According to DD-PBE0 on HSE06 geometries, the N_O-N_O associate in m-hafnium oxide (charge -1, spin 1/2, on the O site with 4 Hf at a mean 2.20 Å and the O site with 4 Hf at a mean 2.20 Å, about Ci symmetry, nucleus: Hf with 6 O at 2.04 to 2.26 Å and 1 N at 2.17 Å, 2.17 Å from the atom with the most spin, mean of 2 alike) (remark: this charge is never the stable one; the isotropic part lacks core polarization) has an isotropic ¹⁷⁷Hf hyperfine coupling a of 11.6 MHz and an axial ¹⁷⁷Hf hyperfine coupling b (A∥ = a + 2b) of 2.20 MHz.